Computed values

Q: What does PBEsol give for a 2D sheet of hafnium zirconium sulfide (Hf<sub>3</sub>ZrS<sub>12</sub>)?
A: The enthalpy of mixing from the two-dimensional end members ZrS<sub>3</sub> and HfS<sub>3</sub> of the same structure type is 0.093 meV/atom.